Compound	Symmetry	Case	Method	Average DOS within approximately ±0.4 eV of the Fermi level [states/eV per atom]
intermetallic MoCoAl10	R-3	Zn on the Al site (next to 9 Al and 3 Co), 10% Zn doping	DFT (r2SCAN)	0.325